crystal & symmetry & case & method & remark & substitution energy E$_{sub}$ [eV] \\
\hline
Bi$_4$ScSbTe$_9$ & Cm & point defect $\mathrm{Ge_{Bi}}$ (site 3 of 4), 1 in every 12 substituted & PET-MAD-S 1.6 (machine-learned potential) & doubtful: it includes the strain energy of another functional's geometry & 0.69 \\
Al$_4$RhIr$_3$ & I4/mmm & point defect $\mathrm{Zn_{Al}}$, 1 in every 16 substituted & AM05 & doubtful: it includes the strain energy of another functional's geometry & 0.93 \\
Al6Ge5 & R-3c & As substituting for Ge (6-fold site), 1 in 30 & PBEsol+D3 & doubtful: it includes the strain energy of another functional's geometry & 0.02 \\
Pd$_9$PtNb$_2$ & P4/mmm & point defect $\mathrm{In_{Pd}}$ (site 3 of 4), 1 in every 18 substituted & HSE06 & doubtful: it includes the strain energy of another functional's geometry & 1.76 \\
SC16 GaAs & - & point defect $\mathrm{Bi_{Ga}}$, 1 in every 16 substituted & r2SCAN+D3(BJ) & - & 1.31 \\
delta-WN & P$\bar{6}$m2 & point defect $\mathrm{Ti_{W}}$, 1 in every 18 substituted & MACE-MPA-0 (machine-learned potential) & - & -2.91 \\
ZnCu$_2$RuY$_4$ & R$\bar{3}$m & point defect $\mathrm{Cd_{Cu}}$, 1 in every 8 substituted & HSE06 & - & -0.18 \\
Zn$_2$Si$_2$As$_3$Sb & C2 & point defect $\mathrm{Ge_{Sb}}$, 1 in every 4 substituted & PBEsol & - & 0.48 \\
Lu2Sn2O7 & Fd-3m & Ti substituting for Lu, 1 in 8 & MACE-MPA-0 (machine-learned potential) & - & 3.16 \\
chalcopyrite SnCdAs$_2$ & - & point defect $\mathrm{Mo_{Cd}}$, 1 in every 8 substituted & r2SCAN+rVV10 & doubtful: it includes the strain energy of another functional's geometry & 2.18 \\
Ba2Cu2SSe2 & C2/m & Mg substituting for Cu, 1 in 8 & LDA & doubtful: it includes the strain energy of another functional's geometry & -0.78 \\
Hg$_6$CdTe$_7$ & Cm & point defect $\mathrm{Bi_{Te}}$ (site 2 of 7), 1 in every 21 substituted & r2SCAN+D3(BJ) & - & 1.41 \\
SnNi$_6$Se$_2$ & Cm & point defect $\mathrm{Ga_{Sn}}$, 1 in every 4 substituted & r²SCAN & - & -0.61 \\
VWCr2 & P4/mmm & Bi substituting for W, 1 in 8 & HSE06 & - & 2.90 \\
Zn$_5$Mg$_3$S$_5$Se$_3$ & Pm & point defect $\mathrm{As_{Se}}$ (site 3 of 3), 1 in every 6 substituted & HSE06 & doubtful: it includes the strain energy of another functional's geometry & 2.67 \\
ZnMoTa$_2$ & P4/mmm & point defect $\mathrm{In_{Zn}}$, 1 in every 8 substituted & HSE06 & - & 0.41 \\